Within r²SCAN+rVV10, the NiFeTi4(110) surface in P4/mmm, no. 123 (8.4 Å slab) is found to have a γ_surf of 2.4 J/m2.